Calculated properties

Formula, System, Method, Remark, Segregation energy from the energetically most favorable site in bulk copper (negative if exothermic) [eV]
Co diffusion along the Σ13 (431)[-111] symmetric tilt grain boundary in fcc Cu, -, DFT-PBEsol, the same calculation in r2SCAN missed its lab check, 0.03
Pt diffusion along the coincidence interface of Cu(111) with β-Si3N4(0001), "matched at 9:1 surface cells, rotated by 0°, Si3N4 strained by -0.3% and -0.3%", DFT-r2SCAN, this method missed its lab check; an idealized interface, -0.17